Relaxed structures from a DFT study of these cases:
- C on O's site with added H near the interface of amorphous Al2O3 on amorphous InGaZn4O7
- C on O's site near the interface of amorphous Al2O3 on amorphous InGaZn4O7

They can include metastable forms and reference structures, such as a clean host or a free molecule. Learned potentials proposed many of the starting structures, and made any amorphous part.

A periodic cell (Al52CGa11In11O154Zn44, charge +2), relaxed in r2SCAN:
273
Lattice="11 0 0 0 11 0 0 0 25.5228" pbc="T T T"
O 2.165 0.281 0.055
Al 3.608 1.308 0.067
Zn 3.578 4.319 0.094
Zn 2.442 6.804 0.102
Zn 0.548 1.324 0.179
O 5.56 3.92 0.154
Al 10.635 4.603 0.307
O 8.535 7.619 0.34
Zn 5.1 8.634 0.42
Ga 6.655 0.463 0.518
In 7.328 5.683 0.489
Zn 10.568 7.899 0.472
O 6.992 9.679 0.634
O 3.204 8.756 0.742
Zn 8.625 2.319 1.368
O 2.97 5.595 1.423
O 6.032 7.12 1.507
O 3.962 1.851 1.715
O 10.431 1.619 1.832
O 7.721 4.05 1.971
O 6.901 1.393 2.115
O 10.746 4.551 2.116
O 0.757 7.648 2.163
In 7.755 8.409 2.19
In 5.658 3.145 2.302
Zn 4.405 6.495 2.428
Zn 1.311 5.789 2.523
Zn 2.335 8.867 2.53
Zn 10.757 10.982 2.829
O 9.502 9.507 2.895
Ga 3.064 0.901 3.08
Zn 0.387 2.841 3.116
O 1.683 10.625 3.098
O 4.753 4.777 3.306
In 8.954 4.676 3.547
O 8.782 6.816 3.502
O 3.7 7.899 3.6
Zn 10.514 7.959 3.646
O 6.964 9.567 3.707
O 4.476 10.915 3.717
Zn 6.388 0.537 3.79
O 2.165 2.419 3.754
O 1.94 5.472 4.4
Zn 5.134 9.03 4.406
O 5.404 2.405 4.477
Ga 8.689 10.059 4.615
O 10.307 3.47 4.679
In 3.396 3.785 4.72
O 10.339 0.163 4.832
Zn 5.593 5.696 4.805
O 7.402 4.865 4.956
Zn 2.531 7.333 5.108
O 0.787 8.303 5.062
Ga 7.966 7 5.271
Zn 1.12 10.346 5.284
O 7.731 0.499 5.378
O 6.164 7.404 5.355
Zn 4.529 0.778 5.59
O 8.952 8.546 5.662
In 0.536 4.843 5.818
Zn 9.507 1.588 5.943
O 2.674 0.435 5.984
O 9.646 5.842 6.06
In 6.55 3.292 6.178
O 4.687 4.575 6.155
O 5.101 9.885 6.203
O 1.95 3.575 6.662
O 3.397 7.815 6.75
Zn 6.705 10.826 6.939
Zn 1.658 1.625 6.993
In 10.798 8.228 7.002
O 5.604 1.563 7.162
O 8.371 2.644 7.198
Zn 5.432 8.168 7.17
Zn 3.162 9.77 7.247
C 9.143 5.804 7.266
O 7.975 6.303 7.281
O 1.119 9.807 7.347
O 0.907 6.274 7.403
O 10.837 1.491 7.522
Zn 4.697 5.071 8.021
Zn 2.622 6.909 8.236
O 6.395 4.148 8.338
O 6.872 9.593 8.4
Ga 1.986 3.862 8.531
Zn 4.292 1.268 8.606
Zn 9.871 2.791 8.551
O 5.4 6.833 8.564
Zn 0.225 10.91 8.656
Zn 7.014 2.363 8.768
Zn 10.491 5.803 8.8
O 2.585 2.158 8.922
In 8.68 8.643 8.866
O 4.007 10.373 8.924
Zn 7.075 5.755 9.066
O 3.131 5.111 9.181
O 0.287 4.014 9.311
O 9.622 10.373 9.692
O 2.509 7.783 9.893
O 5.749 1.456 9.955
Zn 5.842 10.281 10.047
O 8.646 2.272 10.066
O 7.673 7.181 10.194
O 1.274 0.023 10.285
O 10.616 6.883 10.362
Zn 5.538 7.447 10.377
In 2.951 9.692 10.664
Ga 8.659 0.508 10.82
In 2.175 1.759 11.044
Ga 1.238 7.285 11.092
Zn 0.367 4.489 11.349
Zn 3.537 5.136 11.251
O 4.874 8.968 11.299
Ga 5.385 2.44 11.444
Ga 8.316 3.503 11.449
O 6.558 3.914 11.392
Zn 10.855 10.068 11.409
O 7.234 10.582 11.38
O 3.724 3.22 11.564
Zn 9.003 7.033 11.636
O 9.481 4.867 11.672
O 3.546 0.385 11.831
O 5.008 6.227 11.892
O 1.238 8.859 12.023
O 1.761 5.75 12.055
O 9.894 0.556 12.157
O 0.74 2.77 12.164
O 9.419 8.727 12.555
Zn 6.44 5.351 12.818
O 8.412 2.522 13.019
Zn 4.757 7.899 12.995
Zn 7.758 9.662 12.998
O 5.62 1.633 13.186
Ga 10.239 2.049 13.204
Al 4.124 0.526 13.46
O 8.032 6.288 13.525
Zn 0.019 8.607 13.639
Zn 9.684 5.337 13.705
O 3.02 7.531 13.852
Al 2.006 6.071 14.011
Zn 4.312 3.264 14.086
O 0.196 6.68 14.147
O 6.392 8.362 14.079
Ga 7.04 2.386 14.232
Zn 1.621 2.7 14.164
O 2.736 4.428 14.225
O 6.196 4.095 14.345
O 4.236 9.962 14.337
O 3.204 1.646 14.35
O 10.456 3.748 14.353
O 0.258 1.274 14.453
O 7.218 10.685 14.609
O 1.235 9.615 14.823
Al 7.606 7.329 14.939
Al 2.856 8.903 14.94
Al 5.808 9.772 15.25
Al 0.376 10.989 15.565
O 7.775 1.89 15.838
O 9.105 7.819 15.794
O 1.762 6.014 15.923
Al 8.125 0.183 16.014
O 4.326 5.717 15.998
Al 0.122 6.743 15.996
O 9.71 10.427 15.957
Al 10.725 3.781 16.087
Al 2.93 4.469 16.132
Al 5.88 4.799 16.067
O 1.463 3.269 16.239
O 4.598 3.263 16.159
O 6.83 6.388 16.189
O 5.322 0.164 16.55
O 10.074 5.422 16.545
O 3.182 8.399 16.589
O 6.388 8.905 16.689
O 7.362 4.168 17.003
Al 9.733 8.968 16.972
O 0.898 0.518 17.077
Al 4.824 1.789 17.105
O 0.328 8.194 17.056
O 9.832 2.876 17.239
Al 3.517 6.515 17.41
Al 1.597 1.998 17.508
Al 8.542 5.365 17.528
Al 7.935 2.552 17.566
Al 6.422 7.46 17.782
Al 1.91 8.649 17.823
O 7.721 10.998 17.752
O 3.267 1.538 17.927
O 3.035 4.749 17.907
Al 6.062 10.243 17.976
O 6.144 2.325 18.225
O 5.03 6.542 18.423
O 7.781 6.602 18.55
O 2.41 7.197 18.625
O 9.464 9.42 18.673
O 2.197 10.026 18.845
O 1.078 2.932 18.914
O 8.777 1.896 19.106
Al 10.189 3.065 19.099
O 9.162 4.569 19.087
O 5.957 8.812 19.066
Al 3.295 0.347 19.242
O 5.053 0.112 19.328
Al 8.917 0.13 19.254
Al 2.476 4.175 19.446
Al 5.705 3.096 19.729
O 3.897 3.103 20.085
O 6.432 4.688 20.061
O 1.116 5.271 20.067
Al 8.166 5.612 20.137
Al 5.175 5.934 20.076
Al 9.974 8.498 20.075
O 0.7 8.392 20.16
O 10.652 0.227 20.279
Al 1.991 6.946 20.323
Al 1.165 10.126 20.42
O 9.304 6.987 20.473
O 3.552 5.585 20.636
Al 5.005 8.654 20.554
O 7.731 10.8 20.578
O 2.422 0.423 20.797
Al 6.073 0.334 20.851
O 10.517 3.005 20.954
O 3.274 8.346 20.967
O 5.849 2.052 21.152
O 5.826 7.172 21.19
Al 0.56 4.336 21.422
Al 10.725 1.401 21.683
O 9.479 9.165 21.671
O 5.283 9.971 21.676
Al 4.181 2.605 21.823
O 8.349 5.515 22.009
O 2.166 3.741 22.074
O 1.795 6.617 22.133
Al 8.992 7.269 22.196
Al 8.365 10.456 22.256
O 0.934 10.042 22.372
Al 3.258 5.336 22.496
Al 2.329 0.298 22.588
O 9.226 1.084 22.556
Al 2.924 8.086 22.721
O 3.931 1.138 22.798
O 4.656 4.054 22.783
O 6.815 0.302 23.026
O 1.045 1.591 22.974
O 10.776 4.796 22.966
Al 5.921 7.234 23.061
O 7.621 7.858 23.086
O 4.157 6.849 23.165
Al 8.946 4.537 23.297
O 10.387 7.475 23.295
O 7.529 3.344 23.375
Al 10.586 9.291 23.385
Al 5.056 10.554 23.4
O 3.24 9.84 23.505
Al 7.883 1.631 23.553
Al 0.761 6.352 23.634
Al 1.635 3.248 23.793
Al 5.992 4.155 23.913
O 8.924 9.892 23.942
O 2.291 5.098 24.114
O 6.425 5.834 24.116
O 5.748 8.845 24.128
O 1.876 7.879 24.185
Al 7.695 8.813 24.619
O 3.005 2.707 24.793
Al 2.098 9.544 25.015
O 5.046 0.383 25.116
O 0.38 3.17 25.124
O 9.027 4.737 25.079
O 0.271 9.537 25.102
O 8.012 1.449 25.279
O 0.351 6.149 25.429

A periodic cell (Al52CGa11In11O154Zn44, charge +2), relaxed in r2SCAN:
273
Lattice="11 0 0 0 11 0 0 0 25.5228" pbc="T T T"
O 2.175 0.308 0.015
Zn 0.546 1.337 0.132
Al 3.619 1.331 0.056
Zn 3.595 4.354 0.104
O 5.6 3.968 0.177
Zn 2.424 6.826 0.151
Al 10.648 4.619 0.341
O 8.526 7.641 0.324
Zn 5.081 8.638 0.391
Ga 6.669 0.504 0.504
In 7.332 5.716 0.515
Zn 10.552 7.91 0.452
O 6.997 9.721 0.603
O 3.194 8.777 0.742
Zn 8.623 2.38 1.39
O 3.005 5.608 1.462
O 6.004 7.166 1.479
O 3.975 1.883 1.705
O 10.436 1.653 1.781
O 6.903 1.434 2.102
O 7.759 4.13 2.086
O 10.763 4.586 2.161
O 0.742 7.646 2.155
In 7.713 8.469 2.16
In 5.68 3.192 2.301
Zn 4.435 6.533 2.486
Zn 2.305 8.893 2.52
Zn 1.345 5.802 2.567
Zn 10.784 0.001 2.74
O 9.485 9.573 2.837
O 1.686 10.668 3.025
Ga 3.051 0.945 3.054
Zn 0.383 2.791 3.127
O 4.906 4.862 3.371
O 8.608 6.963 3.486
In 9.056 4.801 3.61
O 3.643 7.929 3.601
Zn 10.45 7.983 3.582
O 6.942 9.624 3.699
O 4.439 10.961 3.747
Zn 6.326 0.622 3.791
O 2.194 2.458 3.769
O 5.437 2.468 4.446
O 1.95 5.44 4.435
Zn 5.094 9.053 4.366
Ga 8.687 10.258 4.503
O 10.345 0.261 4.738
O 10.266 3.3 4.671
In 3.464 3.822 4.712
Zn 5.794 5.613 4.941
O 0.727 8.316 5.004
Zn 2.473 7.324 5.09
O 7.679 0.626 5.316
O 6.075 7.426 5.295
Ga 7.903 7.436 5.293
Zn 1.006 10.33 5.295
O 7.71 4.769 5.407
O 9.806 5.834 5.495
Zn 4.427 0.651 5.631
O 8.921 8.88 5.716
In 0.516 4.704 5.82
Zn 9.526 1.682 5.887
O 2.576 0.319 6.02
O 4.749 4.54 6.186
C 8.587 5.774 6.192
O 5.119 9.831 6.187
In 6.512 3.103 6.28
O 1.996 3.543 6.678
O 3.307 7.788 6.763
In 10.697 8.127 6.901
Zn 6.721 10.818 6.898
Zn 1.663 1.608 7.006
O 5.449 1.464 7.126
Zn 5.313 8.156 7.148
O 8.283 2.395 7.313
Zn 2.997 9.704 7.304
O 0.809 6.22 7.356
O 0.967 9.711 7.353
O 10.837 1.483 7.506
O 8.789 5.405 7.482
Zn 4.701 5.016 8.072
Zn 2.511 6.843 8.213
O 6.359 4.051 8.361
O 5.549 6.77 8.443
O 6.887 9.653 8.415
Zn 9.821 2.753 8.537
Ga 1.941 3.831 8.548
Zn 4.235 1.205 8.632
Zn 0.175 10.894 8.648
Zn 10.435 5.867 8.723
Zn 7.257 5.711 8.764
In 8.638 8.592 8.822
Zn 7.015 2.309 8.891
O 3.941 10.311 8.902
O 2.539 2.133 8.95
O 0.206 4.039 9.248
O 3.1 5.093 9.167
O 9.604 10.285 9.696
O 2.455 7.739 9.858
O 5.697 1.389 9.967
Zn 5.841 10.228 10.047
O 8.665 2.215 10.12
O 7.683 7.079 10.118
O 10.575 6.864 10.34
Zn 5.632 7.327 10.318
O 1.259 10.966 10.268
In 2.944 9.623 10.661
Ga 8.658 0.436 10.83
In 2.151 1.693 11.061
Ga 1.204 7.237 11.075
O 4.886 8.862 11.213
Zn 0.326 4.454 11.301
Zn 3.518 5.087 11.262
O 6.543 3.828 11.422
Zn 10.85 10.001 11.386
O 7.21 10.559 11.408
Ga 5.356 2.381 11.463
Ga 8.307 3.456 11.479
O 3.696 3.168 11.556
Zn 8.968 6.989 11.613
O 9.455 4.838 11.675
O 3.537 0.316 11.834
O 5.013 6.172 11.857
O 1.734 5.705 12.036
O 1.233 8.804 12.018
O 0.702 2.737 12.128
O 9.894 0.481 12.169
O 9.401 8.672 12.547
Zn 6.431 5.299 12.812
Zn 4.769 7.855 12.947
O 8.419 2.476 13.047
Zn 7.762 9.632 13.009
O 5.601 1.59 13.207
Ga 10.237 1.993 13.191
Al 4.099 0.493 13.468
O 8.018 6.251 13.522
Zn 0.003 8.581 13.633
Zn 9.682 5.309 13.699
O 3.031 7.498 13.829
Al 1.999 6.048 13.997
Zn 4.306 3.228 14.105
O 0.192 6.657 14.139
O 6.384 8.338 14.071
Ga 7.031 2.346 14.241
Zn 1.597 2.709 14.155
O 2.74 4.412 14.216
O 3.17 1.628 14.327
O 10.478 3.729 14.347
O 4.232 9.935 14.34
O 0.266 1.25 14.446
O 6.194 4.061 14.353
O 7.223 10.662 14.616
O 1.235 9.583 14.812
Al 7.604 7.306 14.93
Al 2.858 8.864 14.927
Al 5.807 9.751 15.245
Al 0.387 10.965 15.557
O 7.773 1.87 15.849
O 9.105 7.807 15.786
O 1.76 5.998 15.91
Al 8.13 0.164 16.02
O 4.33 5.701 15.997
Al 0.122 6.729 15.989
O 9.718 10.413 15.959
Al 10.727 3.771 16.084
Al 2.927 4.463 16.13
Al 5.884 4.783 16.068
O 4.592 3.243 16.163
O 1.466 3.259 16.239
O 6.834 6.374 16.189
O 5.322 0.153 16.55
O 10.073 5.41 16.542
O 3.181 8.376 16.581
O 6.389 8.892 16.687
O 7.365 4.156 17.009
Al 9.736 8.952 16.97
O 0.916 0.501 17.065
Al 4.829 1.776 17.117
O 0.332 8.177 17.056
O 9.836 2.868 17.241
Al 3.527 6.506 17.412
Al 1.601 1.986 17.505
Al 8.546 5.355 17.53
Al 7.941 2.541 17.569
Al 6.429 7.449 17.779
Al 1.915 8.64 17.821
O 7.725 10.984 17.757
O 3.27 1.534 17.936
O 3.034 4.746 17.906
Al 6.065 10.232 17.973
O 6.148 2.32 18.233
O 5.041 6.529 18.42
O 7.792 6.599 18.55
O 2.422 7.194 18.629
O 9.478 9.416 18.672
O 2.205 10.019 18.846
O 1.083 2.925 18.91
O 8.784 1.891 19.109
Al 10.197 3.062 19.102
O 9.17 4.566 19.091
O 5.959 8.805 19.064
Al 3.301 0.339 19.246
O 5.06 0.108 19.324
Al 8.927 0.125 19.255
Al 2.476 4.168 19.442
Al 5.713 3.103 19.732
O 3.905 3.114 20.092
O 6.444 4.692 20.069
O 1.129 5.269 20.073
Al 8.179 5.613 20.143
Al 5.186 5.938 20.08
Al 9.988 8.498 20.076
O 0.713 8.392 20.168
O 10.664 0.23 20.279
Al 2.01 6.946 20.329
Al 1.174 10.127 20.424
O 9.314 6.991 20.475
O 3.564 5.596 20.644
Al 5.015 8.661 20.557
O 7.739 10.8 20.579
Al 6.082 0.341 20.84
O 2.429 0.425 20.8
O 10.533 3.009 20.956
O 3.286 8.353 20.973
O 5.857 2.056 21.153
O 5.838 7.178 21.189
Al 0.57 4.342 21.433
Al 10.739 1.406 21.686
O 9.495 9.173 21.671
O 5.295 9.985 21.674
Al 4.193 2.619 21.832
O 8.367 5.526 22.022
O 2.182 3.754 22.087
O 1.808 6.624 22.139
Al 9.005 7.28 22.197
Al 8.375 10.464 22.256
O 0.94 10.058 22.378
Al 3.274 5.348 22.503
Al 2.337 0.311 22.594
O 9.237 1.093 22.553
Al 2.939 8.091 22.728
O 3.937 1.15 22.801
O 4.677 4.067 22.793
O 6.83 0.314 23.037
O 1.052 1.607 22.989
O 10.789 4.804 22.979
Al 5.936 7.246 23.057
O 7.628 7.889 23.068
O 4.174 6.857 23.167
Al 8.96 4.557 23.322
O 10.397 7.483 23.303
O 7.545 3.361 23.378
Al 10.594 9.302 23.384
Al 5.067 10.57 23.397
O 3.251 9.847 23.5
Al 7.899 1.647 23.554
Al 0.779 6.363 23.644
Al 1.653 3.278 23.806
Al 6.017 4.181 23.919
O 8.939 9.907 23.94
O 2.308 5.121 24.126
O 6.456 5.857 24.118
O 5.753 8.859 24.117
O 1.89 7.883 24.194
Al 7.697 8.837 24.607
O 3.039 2.743 24.791
Al 2.103 9.56 25.007
O 5.056 0.407 25.11
O 0.411 3.206 25.142
O 9.032 4.737 25.117
O 0.279 9.549 25.102
O 8.032 1.497 25.285
O 0.359 6.16 25.438

A periodic cell (Al52CGa11In11O154Zn44, charge +2), relaxed in r2SCAN:
273
Lattice="11 0 0 0 11 0 0 0 25.5228" pbc="T T T"
Al 3.618 1.333 0.048
Zn 3.578 4.338 0.032
O 2.187 0.289 0.06
O 5.518 3.868 0.149
Zn 0.538 1.279 0.176
Zn 2.392 6.856 0.214
O 8.572 7.753 0.208
Al 10.693 4.565 0.318
Zn 10.551 7.879 0.433
Zn 5.101 8.644 0.399
Ga 6.65 0.495 0.491
In 7.563 5.823 0.608
O 7.008 9.725 0.635
O 3.207 8.777 0.773
Zn 8.636 2.304 1.375
O 3.03 5.572 1.434
O 6.042 7.186 1.452
O 3.96 1.893 1.696
O 10.421 1.522 1.841
O 7.755 3.992 1.988
O 6.872 1.4 2.095
O 10.855 4.453 2.121
O 0.81 7.6 2.112
In 5.686 3.204 2.238
In 7.749 8.426 2.171
Zn 4.494 6.482 2.378
Zn 1.367 5.727 2.514
O 8.774 6.616 2.622
Zn 2.316 8.851 2.571
Zn 10.742 10.879 2.832
Ga 3.044 0.945 3.024
Zn 0.382 2.751 3.123
O 9.508 9.371 3.083
O 1.682 10.649 3.07
O 4.938 4.869 3.37
In 9.028 4.748 3.504
Zn 10.451 7.644 3.548
O 3.796 7.886 3.577
O 4.439 10.939 3.689
Zn 6.321 0.604 3.753
O 2.181 2.435 3.776
O 6.954 9.539 3.756
Zn 5.088 9.119 4.317
O 1.981 5.454 4.395
O 5.301 2.419 4.469
Ga 8.617 10.188 4.58
O 10.262 3.349 4.693
In 3.461 3.832 4.685
O 10.301 0.151 4.849
O 0.95 8.362 4.82
Zn 5.812 5.74 4.878
Zn 2.649 7.261 5.043
O 7.578 4.642 5.108
O 9.908 6.256 5.12
Zn 1.129 10.353 5.222
O 7.632 0.64 5.281
Zn 4.449 0.754 5.564
In 0.438 4.83 5.715
O 6.727 7.115 5.835
Zn 9.523 1.675 5.89
O 2.625 0.383 6.014
O 4.731 4.608 6.14
Ga 8.266 6.116 6.094
O 5.073 9.789 6.141
In 6.493 3.148 6.198
O 8.444 9.301 6.362
O 1.885 3.599 6.629
O 3.408 7.731 6.74
In 0.11 7.998 6.706
Zn 1.641 1.659 6.948
Zn 6.645 10.806 6.894
O 5.487 1.492 7.142
Zn 5.557 8.139 7.185
C 9.105 8.679 7.22
Zn 3.172 9.703 7.242
O 8.312 2.485 7.265
O 0.848 6.152 7.399
O 1.135 9.667 7.37
O 10.837 1.455 7.512
O 8.784 5.849 7.817
Zn 4.708 5.033 8.023
Zn 2.67 6.857 8.241
O 6.379 4.097 8.308
O 6.563 9.65 8.448
Zn 9.839 2.75 8.528
Ga 1.903 3.893 8.483
Zn 4.219 1.277 8.609
O 5.454 6.774 8.581
Zn 0.24 10.844 8.6
Zn 6.995 2.343 8.814
Zn 10.425 5.871 8.815
O 2.527 2.199 8.914
Zn 7.19 5.751 8.944
O 3.847 10.409 8.941
O 3.103 5.091 9.158
O 0.197 4.049 9.276
In 8.261 8.788 9.303
O 9.625 10.373 9.656
O 2.415 7.75 9.866
O 5.712 1.441 9.984
O 8.633 2.268 10.107
Zn 5.643 10.324 10.094
O 1.201 0.021 10.293
O 10.469 7.102 10.264
O 7.521 7.119 10.364
Zn 5.448 7.36 10.404
In 2.852 9.656 10.675
Ga 8.647 0.506 10.792
In 2.156 1.74 11.013
Ga 1.114 7.288 11.05
Zn 3.451 5.13 11.246
O 7.334 10.302 11.166
Zn 0.338 4.422 11.321
O 4.781 8.926 11.288
Ga 5.352 2.479 11.446
O 6.539 3.93 11.385
Zn 10.806 10.066 11.417
Ga 8.301 3.537 11.453
O 3.679 3.217 11.552
O 9.479 4.904 11.649
Zn 8.959 6.996 11.697
O 3.516 0.359 11.818
O 4.914 6.192 11.941
O 1.655 5.75 12.005
O 1.194 8.846 12.014
O 0.684 2.714 12.126
O 9.773 0.498 12.217
O 9.401 8.703 12.575
Zn 6.398 5.361 12.82
O 8.403 2.567 13.025
Zn 4.718 7.893 13.006
Zn 7.75 9.652 12.985
O 5.63 1.599 13.146
Ga 10.208 2.021 13.203
Al 4.109 0.52 13.442
O 8.009 6.258 13.546
Zn 9.667 5.315 13.727
Zn 0.003 8.614 13.653
O 2.972 7.528 13.844
Al 1.957 6.071 14.003
Zn 4.292 3.279 14.105
O 0.158 6.682 14.135
O 6.375 8.355 14.069
Ga 7.018 2.384 14.224
Zn 1.601 2.696 14.151
O 2.705 4.434 14.195
O 3.203 1.661 14.319
O 10.475 3.734 14.344
O 6.165 4.086 14.336
O 4.221 9.959 14.334
O 0.262 1.248 14.421
O 7.207 10.683 14.577
O 1.226 9.614 14.825
Al 7.588 7.326 14.946
Al 2.841 8.894 14.944
Al 5.798 9.771 15.246
Al 0.366 10.988 15.564
O 7.774 1.884 15.818
O 9.104 7.806 15.792
O 1.712 5.992 15.9
O 9.7 10.416 15.938
Al 8.114 0.174 15.996
O 4.302 5.714 15.987
Al 0.086 6.748 15.987
Al 10.731 3.783 16.084
Al 2.895 4.488 16.126
Al 5.864 4.796 16.072
O 1.466 3.259 16.229
O 4.596 3.261 16.162
O 6.795 6.393 16.184
O 5.331 0.163 16.541
O 10.056 5.414 16.53
O 3.178 8.384 16.585
O 6.416 8.911 16.678
O 7.365 4.167 16.988
Al 9.728 8.966 16.97
O 0.883 0.532 17.071
Al 4.832 1.789 17.11
O 0.324 8.188 17.055
O 9.832 2.879 17.23
Al 3.543 6.507 17.43
Al 1.605 1.998 17.512
Al 8.549 5.351 17.54
Al 7.942 2.546 17.553
O 7.731 0.006 17.738
Al 6.432 7.459 17.779
Al 1.909 8.635 17.83
O 3.273 1.532 17.923
O 3.027 4.753 17.902
Al 6.076 10.247 17.978
O 6.157 2.33 18.216
O 5.057 6.516 18.421
O 7.799 6.608 18.539
O 2.436 7.195 18.633
O 9.47 9.423 18.665
O 2.21 10.027 18.826
O 1.088 2.942 18.905
O 8.785 1.901 19.099
Al 10.199 3.069 19.097
O 9.173 4.573 19.089
O 5.948 8.806 19.052
Al 8.934 0.136 19.246
Al 3.315 0.338 19.237
O 5.077 0.126 19.32
Al 2.496 4.182 19.458
Al 5.734 3.1 19.727
O 3.93 3.115 20.086
O 6.463 4.691 20.06
O 1.136 5.284 20.069
Al 8.185 5.619 20.149
Al 5.2 5.929 20.088
O 0.721 8.396 20.135
Al 9.993 8.499 20.064
O 10.667 0.237 20.26
Al 2.019 6.952 20.334
Al 1.178 10.13 20.412
O 9.322 6.992 20.469
O 3.573 5.586 20.637
Al 5.027 8.646 20.565
O 7.742 10.796 20.559
O 2.437 0.419 20.78
Al 6.091 0.344 20.858
O 10.536 3.019 20.94
O 3.296 8.343 20.976
O 5.885 2.066 21.15
O 5.851 7.166 21.193
Al 0.579 4.346 21.421
Al 10.737 1.414 21.663
O 9.514 9.178 21.654
O 5.293 9.979 21.665
Al 4.225 2.631 21.838
O 8.372 5.537 22.026
O 2.195 3.744 22.058
O 1.826 6.627 22.141
Al 9.016 7.29 22.195
Al 8.392 10.472 22.232
O 0.958 10.041 22.355
O 9.228 1.115 22.518
Al 3.288 5.338 22.507
Al 2.348 0.302 22.57
Al 2.957 8.081 22.739
O 3.952 1.141 22.769
O 4.708 4.082 22.806
O 1.057 1.59 22.943
O 6.829 0.317 23.005
O 10.802 4.792 22.969
O 7.63 7.924 23.032
Al 5.964 7.229 23.088
O 4.198 6.845 23.172
Al 8.966 4.559 23.323
O 10.419 7.482 23.293
O 7.555 3.372 23.395
Al 10.611 9.304 23.375
Al 5.066 10.566 23.388
Al 7.896 1.652 23.539
O 3.254 9.846 23.505
Al 0.8 6.349 23.646
Al 1.633 3.236 23.77
O 8.958 9.942 23.907
Al 6.038 4.207 23.978
O 2.296 5.091 24.104
O 5.766 8.874 24.121
O 6.511 5.875 24.21
O 1.913 7.871 24.211
Al 7.706 8.883 24.578
O 3.007 2.704 24.749
Al 2.12 9.553 25.024
O 5.047 0.402 25.094
O 0.389 3.125 25.111
O 9.086 4.738 25.105
O 0.294 9.548 25.096
O 8.029 1.457 25.266
O 0.378 6.128 25.435
